## KLiS$_2$Zn [I$\bar{4}$m2, No. 119]
DFT-PBEsol results
volume: 20 Å^3/atom